{"formula": "Ni(CH3N(CH2)CH2CH(CH3)O)(dmap) adsorbed on Ni-terminated δ-Ni2Si(100) (axes b < a < c)", "case": "dmap: 1-dimethylamino-2-propoxide", "xc": "rev-vdW-DF2", "Ni-N bond length of the adsorbed species [Å]": 2.03, "largest C-N bond length inside the adsorbate [Å]": 1.49, "d_max(C-C) within the adsorbate [Å]": 1.53, "largest C-O bond length inside the adsorbate [Å]": 1.45, "Ni-O bond length of the adsorbed species [Å]": 2.01}
{"formula": "NiCp(NO) adsorbed on Ni/Si-terminated NiSi(111)", "xc": "rev-vdW-DF2", "Ni-N bond length of the adsorbed species [Å]": 2.02, "N-O bond length of the adsorbed species [Å]": 1.47}